At the r²SCAN level, YPtCu4 (F-43m) shows a magnetic moment of 0.00 μB/atom.
At the r2SCAN+U+rVV10 level, Mn2FeWO6 (P1) shows a maximum atomic magnetic moment μ_max of 4.15 μB, a μ_0M_s of 0.00 T and an energy of the lowest non-ferromagnetic order relative to the ferromagnetic state of -28 meV per magnetic atom.